Calculated properties

compound & system & method & remark & soft-mode frequency along the a axis [1/cm] & soft-mode frequency (E ∥ b) [1/cm] & soft-mode frequency along the c axis [1/cm] & proportion of the ionic dielectric response along a arising from the soft phonon & relative weight of the soft mode in the phonon part of the permittivity (E ∥ b) & Δε$_{soft}$/ε$_{ion}$ along c \\
\hline
a (100) superlattice of rutile TiO2 and GeO2 & 2 and 2 cation planes in turn, stress-free, space group Pmn21, the ideal rutile cell's axes & DFT (PBEsol) & the same calculation in r2SCAN+rVV10 missed its lab check; undoped rutile TiO2 comes out much too soft & 255 & 222 & 95 & 0.72 & 0.55 & 0.73 \\